## Bi2ScSbTe6, sheet
GGA-PBEsol results
remark: doubtful
ionization energy: 5.03 eV

## KScBr4 [Cmmm], +4.5% shear strain between [001] and [100]
PBE0 results
calculated smallest direct gap: 4.519 eV